Simulation summary

When interfacial diffusion of Mg at the Rh(111)/α-Al2O3(0001) coincidence interface with Al termination (periodic interface cell with 3:1 surface cells, 30° between the lattices, Al2O3 strain -2.2% × -2.2%) is calculated with RPBE (remark: the same calculation in r2SCAN missed its lab check; an idealized interface; the cell's two interfaces act on each other across the thin layer), the segregation energy from the energetically most favorable site in bulk rhodium (negative if exothermic) is -0.57 eV.
When the gas-phase dissociative ionization e⁻ + PtCp2 → PtCp + Cp⁺ + 2 e⁻ is calculated with ωB97M-V//ωB97X-D3(BJ) (remark: not checked against measurements), the thermochemical threshold at 0 K is 11.81 eV.
We ran harmonic transition-state theory on RPBE//rev-vdW-DF2 on Ru(CH2CHCHCH2)(CO)3* → Ru(CH2CHCHCH)(CO)3* + H* on Ru(0001) precovered with 10.1 O/nm² (1.59 nm² surface supercell) (remark: a ligand is bound by another atom than usual; may be too fast, as any rise to the separated fragments isn't counted; the reactant is unbound in this method, so this means little) and found that its log₁₀ of the forward rate constant kf (s⁻¹) at 200 °C is 1.3, its log₁₀ of the forward rate constant kf (s⁻¹) at 300 °C is 3.3 and its log₁₀ of the forward rate constant kf (s⁻¹) at 400 °C is 4.8.
When the aqueous reaction H2O2 + SiH2(OH)(SiH3) → H2O + SiH(OH)2(SiH3) (undissociated molecules at 1 mol/L in pure water, no explicit solvent) is calculated with PBE0-D3(BJ)/SMD//B3LYP-D4 (remark: checked against only a few measurements), the free-energy change ΔG from reactants to products at 25 °C is -428.8 kJ/mol.
When La migration by the vacancy mechanism in Mo3Si [Pm-3n] (on Mo's site, paired with a vacancy of Mo) is calculated with r2SCAN meta-GGA, the Bader charge of La in the lowest-energy configuration is 1.05 e, the μ(La) in the lowest-energy state is 0 Bohr magnetons, the defect relaxation volume in the ground state is 5.5 Å3, the shortest La–Si interatomic distance in the most stable configuration is 2.76 Å and the shortest La–Mo interatomic distance in the most stable configuration is 2.92 Å.
When an O atom (neighbours Ga at 1.87 Å (which has 5 O), Ga at 1.94 Å (5 O), In at 2.08 Å (5 O)) in amorphous indium-gallium oxide (1:5 In:Ga) (pristine structure from quench run 6) is calculated with r2SCAN meta-GGA (remark: not checked against measurements; a learned potential made the glass), the O 1s BE shift (initial state only) vs. mean O BE of the defect-free film is -0.44 eV.
When Ba-substituted BaZrO3 perovskite (1 Ba replacing Zr, 1 O vacancy, 8-f.u. cell) (most favorable arrangement found, P1 symmetry, no external stress) is calculated with GGA-PBEsol (remark: not checked against measurements), the min. optical phonon freq. at Γ (39 atoms/cell, no NAC) is 49 cm^-1 and the highest optic-mode wavenumber at the Brillouin-zone centre (cell of 39 atoms, LO–TO splitting omitted) is 764 cm^-1.
We ran r²SCAN ΔSCF on Hf on Al's site next to Si on Al's site in alpha-Al2O3 [R-3c] (charge 0, atom: Hf with 6 O at 2.02 to 2.17 Å and 1 Si at 2.52 Å, part of the defect) (remark: such values missed their lab check, which had only other elements; the frozen core may make Hf's shifts 10 to 20% too large) and found that its Hf 4f core-level shift with respect to Hf_Al in the +1 charge state is -2.29 eV, its initial-state term of ΔEB(Hf 4f) (reference: Hf on the Al site, defect charge +1) is -2.00 eV and its Hf 4f XPS shift due to final-state effects (referenced to hafnium substituting for aluminum in the +1 charge state) is -0.29 eV.